ordered Ti<sub>0.25</sub>Zr<sub>0.75</sub>Rh [Pmmm] / DFT-r2SCAN / cell volume per atom 17.0 Å³/atom
Pb<sub>3</sub>NiBa [I4mm] / DFT-r2SCAN / theoretical density 9.630 g cm⁻³ / nearest-neighbor distance averaged over all atoms 2.832 angstrom / lattice parameter along the a axis 5.014 angstrom / cell length c 11.21 angstrom / d<sub>avg</sub> (Pb site to first-shell neighbours) 2.662 angstrom
Cd<sub>6</sub>S<sub>2</sub>Se<sub>3</sub>Te [Pm], +0.8% uniaxial strain along [001] / DFT-r2SCAN / hole effective mass (harmonic mean over directions) 0.304 m₀ / strain energy per atom 0.253 meV/atom / σ (uniaxial, tension positive) 0.490 GPa
SrLaAgSTe2 [Cmcm] / BLYP / calculated minimum direct energy gap 1.432 eV
Nb<sub>2</sub>HfN [P4/nmm] / HSE12s+SOC / calculated energy band gap 0.00 eV
CrTi<sub>3</sub>Te<sub>6</sub> [R-3] / AM05 / total magnetic moment per atom 0.35 Bohr magnetons per atom
MgLaAgGa2 [I-4m2], on the lattice of MgLaAgSi2 / TPSS / calculated energy band gap 0.00 eV
C<sub>22</sub>H<sub>24</sub>Te<sub>4</sub> [P-1] / rVV10 / cell volume per atom 11.2 Å³/atom
NbW3SSe7 [P3m1] / r2SCAN+rVV10 / D(E) averaged from about 0.4 eV below to about 0.4 eV above E<sub>F</sub> 0.219 states/eV per atom
Y3Ta2N5O2 [I4/mmm], at 5 GPa / DFT-r2SCAN / cell volume per atom 13.0 Å³/atom
W<sub>2</sub>AlNaO<sub>8</sub> [P-3m1] / r2SCAN+rVV10 / threshold energy for strong absorption (10 per micrometer) 5.257 eV / reflectance at 589 nm 10.03 % / refractive index n (λ = 589 nm) 1.927 / extinction coefficient k at 589 nm 0.000 / refractive index n (λ = 193 nm) 1.846 / extinction coefficient k at 193 nm 0.994; vs experimental value: W2AlNaO8 (orthorhombic): refractive index 1.658 (at 589 nm, least principal value)
RhCo3Ag3Cu [P-4m2], -2.25% biaxial strain in the (110) plane, other dimensions held / DFT-PBEsol / D(E) averaged from about 0.2 eV below to about 0.2 eV above E<sub>F</sub> 1.065 states/eV per atom / near-E<sub>F</sub> spin polarization -67.77 % / maximum local spin moment 1.711 μ_B / half-trace of the in-plane stress tensor (compression negative) -10.08 GPa
Sr2FeAsO6 [I4/m], spins alternating (001) planes / DFT-HSE06 / threshold energy for strong absorption (10 per micrometer) 4.245 eV / reflectance at 589 nm 15.49 % / refractive index n (λ = 589 nm) 2.298 / extinction coefficient k at 589 nm 0.000 / refractive index n (λ = 193 nm) 1.655 / extinction coefficient k at 193 nm 1.161
ordered Si<sub>0.5</sub>Ge<sub>0.5</sub>S<sub>2</sub> [I-4] / DFT-HSE06 / cell volume per atom 23.5 Å³/atom
InAg<sub>2</sub>SbSe<sub>4</sub> [Cmme] / DFT (LDA) / D(E) averaged from about 0.4 eV below to about 0.4 eV above E<sub>F</sub> 0.261 states/eV per atom
α-UO<sub>3</sub> [P-3m1] / DFT-HSE06 / theoretical density 9.500 g cm⁻³ / nearest-neighbor distance averaged over all atoms 2.130 angstrom / lattice parameter along the a axis 3.760 angstrom / cell length c 4.083 angstrom / shortest interatomic distance involving U 2.041 angstrom; vs experimental value: density 8.3 g/cm³ (α, hexagonal), a = 3.971, c = 4.168 Å (α)